LDA run on GaAlPSb in Pmm2 (remark: without LO-TO splitting) finished: ω_max(Γ) = 405 cm⁻¹